Ir2InB in Cmcm by GGA-PBEsol (remark: doubtful: the average over energy may be far from the value at the Fermi level itself, and can even change the other way) → density of states within about 0.2 eV of the Fermi energy 0.312 states/eV per atom
rock-salt InSe in Fm-3m by SevenNet-l3i5 (machine-learned potential) → average volume per atom 26.1 A^3/atom
SrNiIn in #62 by HSE06 hybrid DFT → density of states within about 0.4 eV of the Fermi energy 0.491 states/eV per atom
ZrNi2Ge in P63/mmc by r2SCAN+rVV10 (remark: doubtful: it includes the strain energy of another functional's geometry) → heat of formation -0.65 eV/atom
ZrAuAl in #74 by EAM (force field) → B0 124 GPa
tetragonal scheelite bismuth vanadate, +1.6% biaxial strain in the (001) plane by WC → conduction-band effective mass 1.08 m_0
MgSn₃N₄ in #139 by MACE-MPA-0 (machine-learned potential) → frequency of the lowest Γ-point optical mode (negative values denote imaginary frequencies) 81.50 cm-1
Lu4PdPtAl2 in Pmm2 by GGA-PBEsol → density of states within about 0.2 eV of the Fermi energy 0.838 states/eV per atom